Computed values

crystal & case & functional & remark & avg. ICOHP (Zr–N back bonds, intact), before modification, surface Zr binding 1 added F [eV] & ⟨ICOHP⟩ of intact Zr–N backbonds, after modification, surface Zr with 1 added F [eV] \\
\hline
F/ZrN(100) with 14.3 F atoms nm⁻² adsorbed on the originally clean surface & A = 0.84 nm² per surface cell & r2SCAN+rVV10 & a rebuilt layer, which a real surface needn't reach; from a provisional projection; the slab may be too thin & -3.69 & -3.73 \\